formula & space group & case & functional & remark & result & measured \\
\hline
Ta$_2$NbAsP$_2$(010) surface & #38 & 19.9 Å slab & vdW-DF3-opt1 & - & mean density of states in a window of roughly ±0.2 eV centred on E$_F$ 0.309 states/eV per atom & - \\
GeSi$_{12}$C & #160 & substitutional Ga on the Ge site, 1 out of 4 & r2SCAN+SOC & - & mean density of states in a window of roughly ±0.4 eV centred on E$_F$ 0.076 states/eV per atom & - \\
ZnAl5S8 & I-4m2 & - & vdW-DF2 & - & mean density of states in a window of roughly ±0.4 eV centred on E$_F$ 0.169 states/eV per atom & - \\
6H-SiC & - & substitutional S on the C site (site 1 of 3), 1 out of 24 & DFT-HSE06 & doubtful: the cell, or its vacuum, may be too small for this result & theoretical largest spacing between adjacent energy levels near the Fermi level 0.779 eV & undoped SiC (6H, P63mc): band gap = 3.0 eV (indirect) \\
TiPtAl & P63/mmc & neutral Al-on-Ti antisite, 36-atom cell & DFT-r2SCAN & - & mean density of states in a window of roughly ±0.4 eV centred on E$_F$ 0.660 states/eV per atom & - \\
Ca2CuN2 & I4/mmm & neutral Cu interstitial, 25-atom cell & DFT-HSE06 & - & mean density of states in a window of roughly ±0.4 eV centred on E$_F$ 0.384 states/eV per atom & - \\
Y3AuAl3Si2 & P-62m & (10-10) surface, 12.0 Å film & mBEEF & - & electron work function 2.96 eV & - \\
Y$_2$AgGe$_2$ & #127 & neutral N interstitial, 30-atom supercell, referenced to the pure elements & PET-OMat-S (machine-learned potential) & - & formation energy E$_f$ -1.36 eV & - \\
CaMgPt$_2$Al & #119 & - & r2SCAN+D3(BJ) & doubtful: it includes the strain energy of another functional's geometry & formation energy -0.96 eV atom⁻¹ & - \\
Cu7GaSi2 & I4/mmm & (100) surface, 7.9 Å film & DFT-r2SCAN & - & electron work function 4.73 eV & - \\
Sr$_2$BiNbO$_6$ & #146 & neutral interstitial O, 30-atom supercell & DFT-r2SCAN & - & optical absorption threshold at 10 per micron 3.410 eV; reflectivity R(λ = 589 nm) 17.48 %; index of refraction n for 589 nm light 2.432; extinction coefficient κ (λ = 589 nm) 0.104; index of refraction n for 193 nm light 2.069; extinction coefficient κ (λ = 193 nm) 1.134 & - \\
Hf6PdIn2 & P-62m & neutral Hf interstitial, 27-atom cell, from the pure elements & DFT-HSE06 & doubtful: it includes the strain energy of another functional's geometry & formation energy E$_f$ 5.25 eV & - \\
gamma-TiAl & P4/mmm & In substituting for Al, 1 in 16 & DFT-r2SCAN & - & a-axis lattice constant 2.820 Å; unit cell dimension c 4.085 Å; mean dopant–neighbour distance over the 12 closest atoms 2.899 Å; volumetric strain based on volume per atom 1.103 % & - \\
ordered Mg$_{0.5}$Hg$_{0.5}$Te$_{0.75}$Se$_{0.25}$ & #6 & - & HSE12s & - & theoretical energy gap 1.20 eV & - \\
Sr$_8$AuP$_5$ & #82 & neutral Sr-site vacancy (site 1 of 2), 28-atom supercell & DFT-r2SCAN & - & net spin magnetic moment per cell 2 μB & - \\
Cs$_2$SeF$_4$Cl$_2$ & #87 & - & DFT-PBEsol & - & hole conductivity effective mass (directional harmonic mean) 3.404 m_e; G$_H$ 3.86 GPa; modulus of elasticity (Hill average) 8.08 GPa; stiffness matrix element C11 12.98 GPa; stiffness matrix element C12 -1.38 GPa & - \\
Sr$_2$Ir$_2$GaSi & #99 & - & r2SCAN+D3(BJ) & - & mean density of states in a window of roughly ±0.4 eV centred on E$_F$ 0.435 states/eV per atom & - \\
CrNi$_3$ & #123 & - & HISS & - & mean density of states in a window of roughly ±0.4 eV centred on E$_F$ 0.695 states/eV per atom & - \\
YNiGe & #62 & substitutional La on the Y site, 1 out of 8 & DFT-r2SCAN & - & mean density of states in a window of roughly ±0.4 eV centred on E$_F$ 0.563 states/eV per atom & - \\
TaFe4Al3 & P4/mmm & (110) surface, 8.3 Å film & DFT-r2SCAN & - & mean density of states in a window of roughly ±0.2 eV centred on E$_F$ 0.595 states/eV per atom; spin polarization P close to the Fermi level -12.32 %; largest local magnetic moment (spin contribution) 2.670 μB & - \\
SrGaBi & Pnma & - & PBEsol+D3(BJ) & doubtful: it includes the strain energy of another functional's geometry & formation energy -0.54 eV atom⁻¹ & - \\
Ta3Mo8 & C2/m & - & r2SCAN+rVV10 & - & formation energy -0.15 eV atom⁻¹ & - \\
CaAu2Al & P63/mmc & Ni substituting for Au, 25% Ni & DFT-r2SCAN & - & mean density of states in a window of roughly ±0.4 eV centred on E$_F$ 0.462 states/eV per atom & - \\
Hf$_4$ZrSnN$_8$ & #38 & - & DFT-r2SCAN & - & hole conductivity effective mass (directional harmonic mean) 0.585 m_e & - \\